Computed values

We ran PET-MAD corrected by r2SCAN, by classical dynamics on Mg3MoO6 in R3 (remark: an upper limit) and found that its base-10 logarithm of the oxygen tracer diffusivity D* (or its upper bound) at 1200 K and 2% vacancies on the O sublattice, by MD using a DFT-corrected machine-learning potential is -8.40 cm²/s and its log₁₀ of the 1200 K O ionic conductivity σ (O vacancy fraction 2%, may be an upper limit) is -2.88 log₁₀ of S/cm.